transition-state theory on rev-vdW-DF2//r2SCAN+rVV10 (no better than guessing on published processes) run on bare TiN(100) compared with a-Si3N4 terminated by 4.3 NH2 and 4.3 NH groups per nm², initial uptake of tricarbonyl(trimethylenemethane)ruthenium after the inhibitor butyltrihydroxysilane (100 Pa; a layer with a one-molecule gap in each cell wherever it stays), precursor partial pressure 10 Pa (remark: this method missed its lab check on sticking probabilities; first steps on ideal surfaces, not a film's selectivity; one patch of a glass that a learned potential made; the slab has a lower form; this approach missed its lab check on selectivity; uptake on Si3N4 is rough; uptake on TiN(100) may be too low) finished: log₁₀ of the uptake selectivity ratio, TiN(100) over Si3N4, at 150 °C = -32.3, log₁₀ of the uptake selectivity ratio, TiN(100) over Si3N4, at 250 °C = -26.6, log₁₀ of the uptake selectivity ratio, TiN(100) over Si3N4, at 350 °C = -22.7